Task: estimate the r²SCAN with the gap of HSE06, with independent particles result for Sn2Al2Ca2O9 (space group Pbcn).
Answer: highest principal long-wave refractive index 1.80 and energy of the single oscillator that stands for its dispersion 10.9 eV

Q: What does r²SCAN+rVV10 with the gap of HSE06, with independent particles give for In2HgSe3 (space group C2/m)?
A: The highest principal long-wave refractive index is 2.85 and the energy of the single oscillator that stands for its dispersion is 3.9 eV.